Calculated properties

GeSi$_{2}$S$_{6}$ (space group C2/c) / r2SCAN / effective mass of electrons 0.69 m_0